| formula | symmetry | case | method | remark | net magnetization [μ_B/atom] | experimental value |
|---|---|---|---|---|---|---|
| (101) MnAu4Ag surface | P4/mmm | 6.3 Å film | DFT-PBEsol | not the ground state | 0.74 | - |
| (110) Co2NiAg surface | P4mm | 7.3 Å film | GAM | - | 1.04 | - |
| (110) Fe4ZnGa surface | C2/m | 14.0 Å film | DFT-r2SCAN | - | 1.74 | - |
| (0001) U2N3 surface | P-3m1 | 5.7 Å film | rVV10 | - | 0.60 | - |
| CaFeGe2O6 | C2/c | - | TM | - | 0.40 | - |
| Cr2Ti4TaNbN8 | C2/m | - | DFT-r2SCAN | - | 0.26 | - |
| (010) BaAg2VS4 surface | I222 | 3.5 Å film | EV93 | - | 0.12 | - |
| Ba4MnCuSi6 | Fmm2 | - | DFT-PBEsol | not the ground state | 0.31 | - |
| orthorhombic CaVO3 | Pnma | (100) surface, 10.6 Å film | HISS | - | 0.20 | - |
| (110) MgMnBi2S4Br2 surface | C2/m | 11.1 Å film | PBEsol+U | not the ground state | 0.50 | - |
| (110) Fe5Sn surface | C2/m | 14.2 Å film | DFT-HSE06 | - | 2.40 | - |
| CdCoOS | P4/nmm | - | DFT-HSE06 | - | 0.71 | - |
| U2Ni2In | P4/mbm | (100) surface, 7.4 Å film | DFT-r2SCAN | doubtful: the cell isn't fully relaxed | 1.09 | - |
| Cs2CrF6 | Fm-3m | - | PBEsol+SOC | - | 0.22 | - |
| Co3Ni2 | R-3m | - | r2SCAN-L | - | 1.25 | Co0.6Ni0.4 (alloy, Fm-3m): saturation moment per atom = 1.33 μB |
| (100) GdAu2Si2 surface | I4/mmm | 6.3 Å film | DFT-HSE06 | - | 1.50 | - |
| (11-20) BaMnPtO6 surface | P312 | 5.1 Å film | DFT-HSE06 | doubtful: the cells may be in different spin or electronic states, so their differences needn't come from the stated change | 0.22 | - |
| Y4Ru2Ag | - | (0001)-oriented film, about 8 Å thick (on the ordered crystal's own axes), with Gd for the outermost Y | DFT-HSE06 | - | 2.04 | - |
| (110) MnFe2CoNi2 surface | P4/mmm | 3.4 Å film | SOGGA | - | 2.08 | - |
| MnRu5Al4 | P4/mmm | - | DFT (LDA) | - | 0.22 | - |
| Mn2Hf2ZrS8 | C2 | - | DFT-PBEsol | - | 0.75 | - |
| (100) CaMnAsH surface | P4/nmm | 3.8 Å film | DFT-r2SCAN | - | 0.98 | - |
| (101) Cu2CoBr4 surface | I-42m | 9.9 Å film | DFT-HSE06 | - | 0.43 | - |
| TaVCrCo | I4/mmm | - | WC | - | 0.24 | - |
| MgCrF6 | P312 | - | DFT-r2SCAN | - | 0.25 | - |
| (101) Ti4IrCo surface | P4/mmm | 11.5 Å film | DFT-PBEsol | doubtful: the cell isn't fully relaxed | 0.00 | - |
| Y2FeC2 | C2/m | - | HSE12s | - | 0.41 | - |
| WB | - | (100) film, about 10 Å thick, with Fe for the outermost W | DFT-PBEsol | - | 0.30 | - |
| (101) Fe5Co3Pd2 surface | P4/mmm | 5.4 Å film | DFT-HSE06 | - | 2.23 | - |
| (100) Fe2RhAu surface | I4/mmm | 7.6 Å film | DFT-r2SCAN | - | 1.80 | - |
| HfVO4 | C2/m | - | DFT-r2SCAN | - | 0.17 | - |
| (11-20) Mn3Fe2Co2 surface | R3m | 6.0 Å film | DFT-r2SCAN | - | 2.66 | - |